triclinic La2W2O9, tin substituting for tungsten (6-fold site), sublattice concentration 1/4 by WC -> total magnetic moment per cell 2 Bohr magnetons, highest spin moment of any atom 0.617 Bohr magnetons
TiCoPtAl (I-4m2), niobium substituting for titanium, sublattice concentration 1/8 by GGA-PBEsol -> substitutional energy 1.19 eV